## a-SiO2 (4.1 OH/nm²), HfCl4 adsorbed on a full inhibitor layer of (dimethylamino)trimethylsilane (bound by SiMe3(NMe2) + H* → SiC3H9* + C2H7N; 2.8 per nm²), less one molecule per cell,, supercell area 1.45 nm², p_gas = 10 Pa
transition-state theory on ωB97M-V//r2SCAN+rVV10 results
remark: not checked against measurements; one patch of a glass that a learned potential made; the slab has a lower form; with estimated vibrations
log10 of the fractional coverage of physisorbed or chemisorbed intact molecules in equilibrium with the gas at 250 °C, not counting reactions: -3.1